| Compound | Method | Remark | Result |
|---|---|---|---|
| IrO$_{2}$(110) on NdMg$_{2}$(100) | r2SCAN+rVV10 | - | ideal work of separation 4.46 J m⁻²; shortest distance across the interface 1.95 angstrom; contact potential difference V$_{CPD}$ 2.94 eV |
| P63mc BeO(0001)A on Fm-3m Li2O(111) | r2SCAN+rVV10 | - | ideal work of separation 1.45 J m⁻²; shortest distance across the interface 1.71 angstrom; interfacial dipole 1.74 eV |
| Fm-3m CaF2(110) on P2/c GdTaO4(010), fit 2 | r2SCAN+rVV10 | - | ideal work of separation 0.808 J m⁻²; shortest distance across the interface 2.18 angstrom; interfacial dipole -1.43 eV |
| Pm-3m LaAlO3(110) on Pca21 Bi2MoO6(120) | r2SCAN+rVV10 | - | ideal work of separation 1.25 J m⁻²; shortest distance across the interface 1.87 angstrom; interfacial dipole -0.561 eV |
| ZnO(11$\bar{2}$0) on ZnSnF$_{6}$(01$\bar{1}$2) | r2SCAN+rVV10 | - | ideal work of separation 1.30 J m⁻²; shortest distance across the interface 1.99 angstrom; interfacial dipole -2.62 eV |
| Y$_{3}$TaO$_{7}$(110) on SnSe(100) [Pnma] | r2SCAN+rVV10 | - | ideal work of separation 0.640 J m⁻²; shortest distance across the interface 2.14 angstrom; interfacial dipole -0.536 eV |
| Ta$_{2}$O$_{5}$(110) on RbLaO$_{2}$(0001) | r2SCAN+rVV10 | - | ideal work of separation 0.364 J m⁻²; shortest distance across the interface 2.78 angstrom; interfacial dipole 1.75 eV |
| Mo(110) on N-terminated Ta$_{2}$N(11$\bar{2}$1) | r2SCAN+rVV10 | - | ideal work of separation 3.78 J m⁻²; min(W$_{sep}$, 2γ_metal) 3.78 J m⁻²; wetting angle θ 83.0 deg; film–substrate separation 1.47 angstrom |
| CuRhO$_{2}$(10$\bar{1}$1) on rhombohedral MoS$_{2}$(0001) | r2SCAN+rVV10 | - | ideal work of separation 0.619 J m⁻²; shortest distance across the interface 2.35 angstrom; interfacial dipole 0.599 eV |
| Mo$_{3}$B$_{2}$(100) on Li$_{2}$Te(110) | r2SCAN+rVV10 | this method failed a lab check: work of separation | ideal work of separation 1.41 J m⁻² |
| Ca(111) on MgAu(111) | r2SCAN+rVV10 | - | ideal work of separation 2.14 J m⁻²; shortest distance across the interface 2.79 angstrom; contact potential difference V$_{CPD}$ -1.30 eV |
| Fm-3m CaF2(110) on I41/a CaWO4(001), fit 3 | r2SCAN+rVV10 | - | ideal work of separation 0.831 J m⁻²; shortest distance across the interface 2.25 angstrom; interfacial dipole -1.17 eV |
| Pt(001) on K-terminated KMgF$_{3}$(001) | r2SCAN+rVV10 | this method failed a lab check: a work of adhesion's change between two substrates | ideal work of separation 0.410 J m⁻²; min(W$_{sep}$, 2γ_metal) 0.410 J m⁻²; wetting angle θ 147 deg |
| TiN(100) on NiSi$_{2}$(110) | r2SCAN+rVV10 | - | ideal work of separation 1.50 J m⁻²; shortest distance across the interface 2.72 angstrom; contact potential difference V$_{CPD}$ -1.83 eV |
| In(110) on cubic ZnS(100) | r2SCAN+rVV10 | this method failed a lab check: work of separation | ideal work of separation 0.915 J m⁻² |
| Ir(110) on HfIr$_{3}$(110), coincidence cell 3 | r2SCAN+rVV10 | - | ideal work of separation 7.02 J m⁻²; shortest distance across the interface 2.66 angstrom; contact potential difference V$_{CPD}$ 0.203 eV |
| Ir$_{2}$P(100) on TiAl$_{3}$(001) | r2SCAN+rVV10 | - | ideal work of separation 6.77 J m⁻²; shortest distance across the interface 2.60 angstrom; contact potential difference V$_{CPD}$ 0.954 eV |
| trigonal La$_{2}$O$_{3}$(0001) on CdTe(100) | r2SCAN+rVV10 | - | ideal work of separation 0.447 J m⁻²; shortest distance across the interface 2.27 angstrom; interfacial dipole -0.889 eV |
| W(110) on ZrN(110) | r2SCAN+rVV10 | - | ideal work of separation 4.08 J m⁻²; min(W$_{sep}$, 2γ_metal) 4.08 J m⁻²; wetting angle θ 87.6 deg; film–substrate separation 2.15 angstrom |
| BaO(100) on KHoS$_{2}$(10$\bar{1}$1) | r2SCAN+rVV10 | - | ideal work of separation 0.369 J m⁻²; shortest distance across the interface 2.61 angstrom; interfacial dipole 0.446 eV |
| tetragonal GeO$_{2}$(100) on LiTaO$_{3}$(11$\bar{2}$0) | r2SCAN+rVV10 | - | ideal work of separation 2.63 J m⁻²; shortest distance across the interface 1.80 angstrom; interfacial dipole 1.34 eV |
| BeO(10$\bar{1}$0) on Mg$_{3}$Sb$_{2}$(0001), coincidence cell 2 | r2SCAN+rVV10 | - | ideal work of separation 1.02 J m⁻²; shortest distance across the interface 2.07 angstrom; interfacial dipole 0.0327 eV |
| ThRh$_{3}$(100) on CaS(100) | r2SCAN+rVV10 | this method failed a lab check: work of separation | ideal work of separation 1.99 J m⁻² |
| cubic CdS(110) on SnSe(010) [Cmcm], coincidence cell 2 | r2SCAN+rVV10 | - | ideal work of separation 0.368 J m⁻²; shortest distance across the interface 2.93 angstrom; interfacial dipole 0.701 eV |
| CaTe(100) on GeAsSe(001) | r2SCAN+rVV10 | - | ideal work of separation 0.265 J m⁻²; shortest distance across the interface 3.25 angstrom; interfacial dipole -0.0410 eV |
| Pd(111) on ZrO2-ended BaZrO3(001) (cubic perovskite structure) | r2SCAN+rVV10 | this method failed a lab check: a work of adhesion's change between two substrates | ideal work of separation 1.37 J m⁻²; min(W$_{sep}$, 2γ_metal) 1.37 J m⁻²; wetting angle θ 106 deg |
| RbTmO$_{2}$(0001) on BAs(111)B | r2SCAN+rVV10 | - | ideal work of separation 0.539 J m⁻²; shortest distance across the interface 3.56 angstrom; interfacial dipole -4.84 eV |
| MgCl$_{2}$(0001) on Ca$_{2}$Sn(001) | r2SCAN+rVV10 | - | ideal work of separation 0.166 J m⁻²; shortest distance across the interface 3.20 angstrom; interfacial dipole -0.708 eV |
| Y$_{3}$Ge$_{5}$(001) on TiN(100) | r2SCAN+rVV10 | - | ideal work of separation 1.68 J m⁻²; shortest distance across the interface 2.09 angstrom; contact potential difference V$_{CPD}$ 1.66 eV |
| F-43m AlAs(110) on Pnma YScO3(001) | r2SCAN+rVV10 | - | ideal work of separation 2.03 J m⁻²; shortest distance across the interface 1.83 angstrom; interfacial dipole 1.72 eV |
| La(001) on YF$_{3}$(010) | r2SCAN+rVV10 | this method failed a lab check: a work of adhesion's change between two substrates | ideal work of separation 0.680 J m⁻²; min(W$_{sep}$, 2γ_metal) 0.676 J m⁻²; wetting angle θ 101 deg |
| LiCl(100) on SrZn$_{2}$P$_{2}$(0001) | r2SCAN+rVV10 | - | ideal work of separation 0.398 J m⁻²; shortest distance across the interface 2.66 angstrom; interfacial dipole -0.601 eV |